We ran HSE06 on the cesium copper sulfide CsCu$_{3}$S$_{2}$ [P$\bar{3}$m1] and found that its calculated band gap is 2.60 eV.
We ran a learned potential, Reuss's bound at 300 K, on a structure that the potential relaxed and DFT didn't on the Tb-Rh-In compound Tb$_{2}$Rh$_{3}$In [P$\bar{3}$m1] and found that its bulk modulus in the Reuss approximation at 300 K computed with a machine-learned force field is 126.3 GPa.
We ran r2SCAN with independent particles and HSE06's gap, at long wavelengths on B$_{2}$S$_{3}$ [P6$_{3}$/mcm] (gap: HSE06, wavelength: 589, thickness: 500) and found that its long-wavelength refractive index (IPA) is 2.31 and its independent-particle birefringence Δn in the long-wavelength limit is 0.774.
When the gallium telluride Ga$_{2}$Te$_{5}$ [I4/m] is calculated with r2SCAN+rVV10 (remark: without LO-TO splitting), the highest phonon wavenumber at q = 0 (without LO–TO splitting) is 235 cm-1.